With DFT-r2SCAN, we obtain for Mg2Pd2Si [C2/c] a Pd 4d partial density of states at the Fermi level per eV per Pd atom of 0.17 and a Si 3p partial density of states at the Fermi level per eV per Si atom of 0.55. With DFT-r2SCAN, we obtain for Hf2Ir5Ge [Pbam] a Hf 5d partial density of states at the Fermi level per eV per Hf atom of 0.088, an Ir 5d partial density of states at the Fermi level per eV per Ir atom of 0.43, a Ge 4s partial density of states at the Fermi level per eV per Ge atom of 0.012 and a Ge 4p partial density of states at the Fermi level per eV per Ge atom of 0.095. Calculations on LiYb2Fe2N3 [C2/c] with DFT-r2SCAN yield an Yb 5d partial density of states at the Fermi level per eV per Yb atom of 0.046, an Yb 4f partial density of states at the Fermi level per eV per Yb atom of 0.62, a Fe 3d partial density of states at the Fermi level per eV per Fe atom of 0.059 and a N 2p partial density of states at the Fermi level per eV per N atom of 0.033. With DFT-r2SCAN, we obtain for Y12Ni5Al [Immm] an Y 4d partial density of states at the Fermi level per eV per Y atom of 0.93, a Ni 3d partial density of states at the Fermi level per eV per Ni atom of 0.36 and an Al 3p partial density of states at the Fermi level per eV per Al atom of 0.55. Calculations on Zr3Co2Rh [P4/mmm] with DFT-r2SCAN yield a Zr 4d partial density of states at the Fermi level per eV per Zr atom of 0.78, a Co 3d partial density of states at the Fermi level per eV per Co atom of 0.22 and a Rh 4d partial density of states at the Fermi level per eV per Rh atom of 0.43. With DFT-r2SCAN, we obtain for Pd4P [I41/a] a Pd 4d partial density of states at the Fermi level per eV per Pd atom of 0.29 and a P 3p partial density of states at the Fermi level per eV per P atom of 0.38. Calculations on Mo2CrSi [Ama2] with DFT-r2SCAN yield a Mo 4d partial density of states at the Fermi level per eV per Mo atom of 0.47, a Cr 3d partial density of states at the Fermi level per eV per Cr atom of 0.74 and a Si 3p partial density of states at the Fermi level per eV per Si atom of 0.11. Calculations on ThNi2Al3 [P6/mmm] with DFT-r2SCAN yield a Th 6d partial density of states at the Fermi level per eV per Th atom of 0.49, a Th 5f partial density of states at the Fermi level per eV per Th atom of 0.20, a Ni 3d partial density of states at the Fermi level per eV per Ni atom of 0.39 and an Al 3p partial density of states at the Fermi level per eV per Al atom of 0.27.